First-principles data

crystal, space group, system, functional, remark, result
nickel, Fm-3m, "He hopping between interstitial positions, FM spin configuration", r2SCAN on rescaled RPBE geometries, not checked against measurements; this functional tends to overestimate metals' moments, migration energy for three-dimensional diffusion excluding zero-point energy 0.19 eV; 3D diffusion barrier with RPBE zero-point correction 0.17 eV
monoclinic hafnium(IV) oxide, -, "substitutional Rh impurity at the Hf site, net magnetization 0 μB (q = -1), 1 μB (q = -2)", DFT (r2SCAN), the host also self-traps holes; such energies were too low in their lab check, "Eem for hole capture at q = -2 (vertical, if radiative) 2.15 eV"
zinc-blende aluminum monophosphide, -, "substitutional Si impurity at the Al site, q = +1, without phonon-carrier scattering", PBEsol (partly with r2SCAN force constants) + T-matrix and Boltzmann transport, the same calculation in r2SCAN missed its lab check on dopants that give free carriers; the defect's scattering is probably a little low, "lattice thermal conductivity (LTC) with 1 × 10^17 defects/cm^3 at T = 300 K 82.6 W m⁻¹ K⁻¹; lattice component of the thermal conductivity at 300 K with 1 × 10¹⁸ defects per cm³ 82.5 W m⁻¹ K⁻¹; phonon thermal conductivity at 300 K and a defect density of 1 × 10¹⁹ cm⁻³ 81.4 W m⁻¹ K⁻¹; lattice thermal conductivity κL (300 K, 1e20 defects/cm³) 72.6 W m⁻¹ K⁻¹; lattice part of the thermal conductivity at 300 K with 1 × 10²¹ defects per cm³ 46.6 W m⁻¹ K⁻¹"
gaseous InHEt, -, name: ethylhydridoindium, binary-encounter-Bethe (BEB) theory on Hartree-Fock orbitals with an ωB97M-V threshold, not checked against measurements, peak electron-impact TICS 10.6 Å²; incident electron energy at maximum ionization cross section 70 eV
Al(CH3)3(a) + MoI4(a) → Al(CH3)3I(a) + MoI3(a) on a Mo(110) surface, -, -, harmonic transition-state theory on RPBE//rev-vdW-DF2, "an adsorbate has partly split; a pose with a barely broken bond is lower; a bond is so stretched that an adsorbate may be little more than its pieces; close to its periodic image, so may depend on the cell's size; a lower minimum than the products' lies just after the saddle; only an estimate, as no saddle converged; a reactant or product has no intact minimum", log10 of the reverse reaction rate per site in s⁻¹ at unit coverages and 300 °C 8.8
amorphous ternary oxide containing gallium and zinc in a mole ratio of 1 to 1, -, "Ga atom (bonded to 4 O; 3.15 Å from the defect) at an O vacancy (charge +2; the missing O was bonded to 1 Ga and 3 Zn; nearest metals Zn at 2.0 Å, Zn at 2.3 Å, Zn at 2.5 Å, Ga at 3.2 Å and Ga at 3.2 Å)", LAK on r2SCAN geometries, "such values missed their lab check; a learned potential made the glass; includes a lasting rearrangement of the glass; the sign means little, as η is near 1", ⁷¹Ga quadrupolar coupling constant C_Q 17.4 MHz
the reaction NiCp(NO)* → Ni(cyclo[CCHCHCHCH])(NO)* + H* on Ni-terminated δ-Ni2Si(100) (axes b < a < c), -, -, RPBE//rev-vdW-DF2, -, "reaction barrier measured from the adsorbed reactant 1.22 eV; Ea,app (from the gas-phase reactant) -0.12 eV"
HfSiO4, I41/amd, "Ti on Hf's site, in its lowest form at each charge", DFT (r2SCAN), not checked against measurements, "(0/1-) thermodynamic transition level above the valence band edge 3.40 eV; shift per unit pressure of the (0/-1) defect level measured from the valence band edge, ET − EV 36 meV/GPa; shift per unit pressure of the (0/-1) trap depth measured from the conduction band edge, EC − ET -11 meV/GPa"